Simulation summary

Compound, Symmetry, Method, Energy of formation [eV/atom]
Ca3Mg2Ga, Cmmm, r²SCAN, -0.22
NaCu2HgF8, I422, r²SCAN, -1.91
CaNiO3, P63/mmc, r2SCAN+U, -1.77
Ba2CaAg3Bi4, P-4m2, r2SCAN+rVV10, -0.65
TaW3Mo4, Immm, r²SCAN, -0.06
RbPb2F5, Immm, r²SCAN, -2.60
Li2Zr2Ir2SnGe, P-4m2, r²SCAN, -0.83
RbCaMnCl6, C2, r2SCAN+U+rVV10, -1.95
Ba3NiZn2, Pnma, r²SCAN, -0.09
La2RhZnIn, P21/m, r²SCAN, -0.64
La2RhGe2, C2/m, r²SCAN, -0.97
CuZnSe2, P3m1, r²SCAN, -0.48
C6H10Cl2CuN14, P21/c, r2SCAN+rVV10, 0.09
Mg3Ni4In, P4/mmm, r²SCAN, -0.13
Ta2RhAu, I4/mmm, r²SCAN, -0.28
SrCa2InN, P4/mmm, r2SCAN+rVV10, -0.73
Sr2HgBr6, P21/c, r2SCAN+rVV10, -1.78
Ba6Cu11F34, P-1, r²SCAN, -2.69
LiBiHg2S4, I-42m, r2SCAN+rVV10, -0.45
Cs2OsO2Br4, I4/mmm, r2SCAN+rVV10, -1.30
GdCmV2O8, I-4m2, r²SCAN, -3.21
CsLaMnCl6, P312, r2SCAN+U+rVV10, -2.24
Sc2PtCu2, Immm, r²SCAN, -0.61
In5Cl9, R-3c, r2SCAN+rVV10, -1.26